Computed values

r²SCAN gives Y2Pt2Zn15 (R-3m) a stiffness coefficient c11 of 184 GPa, a stiffness coefficient c12 of 69.2 GPa, a stiffness coefficient c13 of 65.1 GPa, a stiffness coefficient c33 of 177 GPa, a stiffness coefficient c44 of 33.4 GPa and a stiffness coefficient c14 of -2.5 GPa. r²SCAN gives TiZnGaAl (Pmmm) a stiffness coefficient c11 of 230 GPa, a stiffness coefficient c12 of 66.0 GPa, a stiffness coefficient c13 of 56.6 GPa, a stiffness coefficient c22 of 231 GPa, a stiffness coefficient c23 of 62.9 GPa and a stiffness coefficient c33 of 232 GPa. r²SCAN predicts that Na2CdGe2S6 (Cc) has a stiffness coefficient c11 of 32.9 GPa, a stiffness coefficient c12 of 19.9 GPa, a stiffness coefficient c13 of 14.1 GPa, a stiffness coefficient c22 of 47.4 GPa, a stiffness coefficient c23 of 18.8 GPa and a stiffness coefficient c33 of 53.0 GPa. r²SCAN predicts that BaSr3Si2 (Pmc21) has a stiffness coefficient c11 of 55.0 GPa, a stiffness coefficient c12 of 22.3 GPa, a stiffness coefficient c13 of 16.1 GPa, a stiffness coefficient c22 of 52.9 GPa, a stiffness coefficient c23 of 20.1 GPa and a stiffness coefficient c33 of 45.2 GPa.